DFT results

optB88-vdW predicts that Ni6Pd3CoFeMn (space group Pm) has a total magnetic moment per atom of 1.08 μ_B/atom.
DFT (PBEsol) gives a sheet of HfTiV2O8 a total magnetic moment per atom of 0.17 μ_B/atom.
DFT (PBEsol) predicts that a (110)-oriented slab of FeCo (≈10 Å thick, Fe → Pd substitution at the outermost Fe sites) has a total magnetic moment per atom of 1.74 μ_B/atom.
PBE+U predicts that VOCl (space group Pmmn) has a total magnetic moment per atom of 0.67 μ_B/atom.
DFT (PBEsol) gives the (100) dimanganese arsenide surface (space group P4/nmm) (5.3 Å thin film) a total magnetic moment per atom of 1.93 μ_B/atom.
DFT (PBEsol) gives a (010)-oriented slab of Cu5Ni (≈11 Å thick, Cu → Fe substitution at the outermost Cu sites) a total magnetic moment per atom of 1.02 μ_B/atom.
DFT (PBEsol) predicts that Cu3Co2 (space group Immm) has a total magnetic moment per atom of 0.58 μ_B/atom.
r2SCAN meta-GGA predicts that the (110) surface of CoNiCu2 (space group Pmmm) (8.1 Å film) has a total magnetic moment per atom of 0.60 μ_B/atom.
DFT (PBE) predicts that a two-dimensional structure of Ni2CuI6 (space group C2/m) (layer count 2) (remark: not the ground state) has a total magnetic moment per atom of 0.38 μ_B/atom.
r2SCAN meta-GGA gives a (10-10)-oriented slab of PdMnGe (roughly 10 angstroms thick) a total magnetic moment per atom of 1.26 μ_B/atom.
DFT (PBE) predicts that the (110) Pd2CoMn surface (space group Pmmm) (4.4 Å thin film) has a total magnetic moment per atom of 1.70 μ_B/atom.
DFT (PBEsol) predicts that a (110)-oriented slab of titanium dioxide (≈10 Å thick, O → S substitution at the outermost O sites) has a total magnetic moment per atom of 0.02 μ_B/atom.